Calculated properties

- copper(I) vanadate in I-42m: r²SCAN V/N 11.5 Å³ per atom
- SrMgZnP2 in P3m1: LAK total magnetic moment per atom 0.00 μB per atom